Calculated properties

[DFT-PBEsol] In2SbBi (space group I-42d, #122), (110) face, 4.7 Å film: γ_surf = 0.33 J/m2
[HISS] Ca-Tl compound CaTl3 (space group Pm-3m, #221), (111) face, 22.0 Å film (remark: doubtful: it includes the strain energy of another functional's geometry): γ_surf = 0.40 J/m2